Simulation summary

BiCa2LaO6 [No. 148] by MACE-MPA-0+D3(BJ) (machine-learned potential) => formation enthalpy -2.6 eV per atom